A Ga atom (bonded to 4 O; 3.84 Å from the defect) at interstitial H (charge -1; as H on metal; nearest metals Ga at 1.7 Å, Zn at 1.8 Å, Zn at 2.1 Å, Zn at 3.3 Å and Ga at 3.7 Å) in a-InGaZnO4 at a low density of 5.53 g/cm³ was studied in LAK on r2SCAN geometries (remark: such values missed their lab check; a learned potential made the glass; usually not the lowest form at this charge; includes a lasting rearrangement of the glass), where its quadrupole coupling C_Q of ⁷¹Ga equals 20.7 MHz.